a single P adatom on Cu(111) by r2SCAN+rVV10 (remark: not checked against measurements) -> adsorption energy from the free atom (negative if bound) -3.856 eV